Simulation summary

WC gives InB₂ (P6/mmm, #191) a reflectance at 589 nm of 94.56 %, an extinction coefficient at 589 nm of 5.449, a refractive index at 193 nm of 2.496 and an extinction coefficient at 193 nm of 2.858. DFT (PBEsol) gives BiPd₂Cu₆Sb (P6̄m2, #187) (at the lattice parameters of Cu₆In₂BiSb) a reflectance at 589 nm of 63.60 %, a refractive index at 589 nm of 2.526, an extinction coefficient at 589 nm of 3.914, a refractive index at 193 nm of 1.139 and an extinction coefficient at 193 nm of 1.873. r2SCAN+D3(BJ) predicts that SnZrS₂Te₂ (P3̄m1, #164) has a reflectance at 589 nm of 20.68 %, a refractive index at 589 nm of 2.311, an extinction coefficient at 589 nm of 0.831, a refractive index at 193 nm of 1.961 and an extinction coefficient at 193 nm of 2.066. DFT (PBEsol) gives AlB₃NP₃ (Pm, #6) a reflectance at 589 nm of 27.28 %, a refractive index at 589 nm of 3.133, an extinction coefficient at 589 nm of 0.390, a refractive index at 193 nm of 2.466 and an extinction coefficient at 193 nm of 2.982.